First-principles data

Crystal; Space group; System; Theory; Remark; Calculated band-gap energy [eV]
orthorhombic Ti₂BAs; Cmcm, no. 63; -; DFT-r2SCAN; -; 0.00
tetragonal lanthanum silicide (La₃Si₂); P4/mbm, no. 127; on the lattice of Pu3Si2; DFT-HSE06; -; 0.00
Ag2POF5; Imm2; on the lattice of Ag2AsOF5; DD-PBE0; -; 6.47
tetragonal Ge₂W; I4/mmm, no. 139; -; HSE03; -; 0.00
tetragonal cesium lithium tungsten oxide (CsLiWO₄); I4̄, no. 82; -; DFT-HSE06; -; 6.29
Sc4Se; Cmce; -; DFT (LDA); -; 0.00
tetragonal strontium ruthenium iron phosphide (SrRuFeP₂); I4̄m2, no. 119; -; HSEsol; -; 0.00
cubic magnesium hafnium lead oxide (MgHfPb₂O₆); F4̄3m, no. 216; -; DFT-PBEsol; -; 1.38
triclinic TiSOCl₆; P1̄, no. 2; at 3 GPa; DFT (LDA); -; 2.03
tetragonal C₈H₃₂N₄O₁₆P₄; I4̄, no. 82; at 1 GPa; HSE06+D3(BJ); -; 7.52
triclinic C₈H₂₁NO₄S; P1̄, no. 2; -; vdW-DF; -; 6.00
monoclinic C₂₀H₈S₂; P2₁/c, no. 14; at 4 GPa; HSE06+D3; -; 2.56
rhombohedral magnesium lead sulfide (MgPb₃S₄); R3̄m, no. 166; -; DFT-HSE06; -; 0.81
trigonal BaHfAs₂O₈; P3̄m1, no. 164; on the lattice of BaHfV2O8; DD-r2SCANH; -; 6.92
orthorhombic Ca₄TiSiO₈; Cmmm, no. 65; -; DFT-r2SCAN; -; 3.21
MnAg3; Pm-3m; -; DFT-r2SCAN; not the ground state; 0.00
rhombohedral Mg-Pt-In compound Mg₃Pt₂In₂; R3̄m, no. 166; -; DFT-PBEsol; -; 0.00
CdHfF6; P4/mmm; -; DFT (LDA); -; 0.00
rhombohedral ZnPb₃S₃Se; R3m, no. 160; -; rMS-RPBEl; -; 0.28
ZrMnZn3Hg; R3m; +1.6% uniaxial strain along [0001]; HSE12s; -; 0.00
trigonal Hf₃SnS₅Se₃; P3m1, no. 156; -; r2SCAN+rVV10; -; 0.80
ZrNbF6; Fm-3m; -; MS0; doubtful: a missing or small moment may come from starting with too little spin, or none; 0.00
trigonal W₃MoSe₂Te₆; P3m1, no. 156; -; DFT-PBEsol; -; 0.35
trigonal Hf₄S₆SeTe; P3m1, no. 156; -; MS-B86bl; -; 0.00